Calculated properties

- Ni3Mn3SbAs2 (P-62m, no. 189): DFT (r2SCAN) calculated band gap E_g 0.00 eV